Calculated properties

AlZr3, (0001) thin film, film thickness ~10 Å by optB88-vdW => electron work function 4.31 eV
WSiC2 (P3m1), (11-20) surface, slab thickness = 4.6 Å by optB86b-vdW => electron work function 4.60 eV